| formula | symmetry | theory | mean electron effective mass [m_e] |
|---|---|---|---|
| Ag<sub>4</sub>CoF<sub>7</sub> | P-1 | r2SCAN+U | 30.00 |
| C<sub>10</sub>H<sub>10</sub>N<sub>2</sub>O<sub>8</sub>S<sub>2</sub>Zn | P-1 | r2SCAN+rVV10 | 8.20 |
| SrTeO3 | R-3 | r2SCAN+rVV10 | 1.70 |
| Rb<sub>4</sub>PmAc<sub>3</sub>O<sub>8</sub> | R-3m | r2SCAN | 0.45 |